formula & symmetry & system & functional & result \\
\hline
Au$_2$InGaSe$_2$Te$_2$ & C2, #5 & - & DFT (r2SCAN) & mean distance from the Au site to its 4 nearest neighbours 2.710 Å \\
Cu2NiAl3 & P4/mmm & - & DFT (PBEsol) & volume 12 Å³ per atom \\
Ta$_4$Ti$_3$ & P6/mmm, #191 & - & rVV10 & density of states within about 0.2 eV of the Fermi level 1.708 states/eV per atom \\
Na$_2$AcYS$_4$ & P2/m, #10 & at 3 GPa & M06-SX & calculated smallest direct gap 3.582 eV \\